Computed values

## Mg2Au6Ga (space group P42/mnm)
r2SCAN results
formation energy: -0.37 eV per atom

## RhSn4S8 (space group R-3m)
r2SCAN results
elastic constant (C11): 111 GPa
elastic constant (C12): 34.2 GPa
elastic constant (C13): 31.5 GPa
elastic constant (C33): 94.4 GPa
elastic constant (C44): 33.2 GPa
elastic constant (C14): -0.7 GPa

## PdPtBi6 (space group R-3)
r2SCAN+rVV10 results
states at the Fermi level: 0.50 per eV per atom

## LiGaUBr6 (space group P-31c)
HSE06 results
sizes of the largest moments within atomic spheres (U): 1.93 μB

## Pd2CuAg2 (space group C2/c)
r2SCAN results
reflectance (450 nm): 54 %
reflectance (550 nm): 58 %
reflectance (633 nm): 59 %
reflectance (650 nm): 59 %

## Sr4Ta3VO12 (space group Im-3m)
r2SCAN+U results
log moment slope with log volume: 1.31
hydrostatic bulk modulus: 172 GPa

## Ba4Sr4Mg (space group I4/m)
r2SCAN results
mean Bader charge (Ba): 0.62 e
mean Bader charge (Sr): -0.23 e
mean Bader charge (Mg): -1.58 e

## PdCrIrO6 (space group P-31c)
r2SCAN results
log moment slope with log volume: 1.74
hydrostatic bulk modulus: 185 GPa